Simulation summary

BiSBr (bismuth sulfide bromide) (P2₁/m), 2D sheet, 1 layer thick; r²SCAN+D3(BJ); average electron effective mass: 0.30 m_0
LaTeO₄F (110) surface (C2/m), 11.8 Å thick layer; SG4; computed min. direct gap: 3.278 eV
In₂Al₃Sb₅ (100) surface (I4̄m2), 6.7 Å thick layer; HSE06 hybrid DFT; mean distance to the closest neighbouring atom: 2.708 angstrom; slab thickness between the outermost nuclei: 5.098 angstrom; minimum atomic pair distance r_min: 2.659 angstrom
Hf5Ga3 (P63/mcm); DFT-LDA; D(E) averaged from about 0.4 eV below to about 0.4 eV above EF: 0.774 states/eV per atom
Y2RhGa3, (10-10) film, about 14 Å thick (on the ordered crystal's own axes), with Al for the outermost Ga; HSEsol; D(E) averaged from about 0.2 eV below to about 0.2 eV above EF: 0.348 states/eV per atom
PtSeS (P3m1); r²SCAN+D3(BJ); volume per atom: 19.6 A^3/atom
CaIn3 (P63/mmc), Sc substituting for Ca, 1 in 6; r²SCAN+SOC; D(E) averaged from about 0.4 eV below to about 0.4 eV above EF: 0.460 states/eV per atom
Y₅AgZn₂ (Fmmm), yttrium-site lutetium (LuY) (15-fold site), substituted fraction x = 1/20; rev-vdW-DF2 (remark: doubtful: it includes the strain energy of another functional's geometry); substitution energy E_sub: 0.12 eV